DFT results

a-InGaZnO4 (6.9 OH/nm²), band of the O-H stretch of OH bonded to two Zn (one mode per cell) at the reacting site before the step O-H* + SiH3(NiPr2) → O-SiH3* + HNiPr2, cell area 1.2 nm² by r²SCAN+rVV10 (remark: such values missed their lab check in r2SCAN+rVV10; one small patch, and a learned potential made the glass) -> harmonic wavenumber 3762 cm-1, anharmonic wavenumber (Morse estimate) 3573 cm-1, harmonic wavenumber with D in place of H 2739 cm-1
amorphous In-Ga-Zn oxide (In:Ga:Zn = 4:1:1), In atom (bonded to 6 O; 3.98 Å from the defect) at an O vacancy (charge +2; the missing O was bonded to 4 In; nearest metals In at 2.2 Å, In at 2.5 Å, In at 2.5 Å, In at 2.6 Å and In at 3.1 Å) by r2SCAN (remark: such values missed their lab check, which had only other elements; a learned potential made the glass) -> quadrupole coupling C_Q of ¹¹⁵In -289 MHz, field-gradient asymmetry η 0.80